optB88-vdW//rev-vdW-DF2 predicts that *Zr(CH3)I3 + *H → *ZrI3 + *CH4 on ZrAl3(110) (D0₂₃, Al-terminated) (remark: the same calculation in rev-vdW-DF2 missed its lab check) has an activation barrier from the separately adsorbed reactants of 0.91 eV.